First-principles data

## tetragonal SrPbTe2 (P4/mmm, tetragonal)
B3PW91 results
theoretical minimum direct band gap: 2.003 eV